Calculated properties

tetragonal InSbTe$_{2}$ (P4/mmm, No. 123)
functional: LDA
remark: doubtful
formation energy: -0.16 eV per atom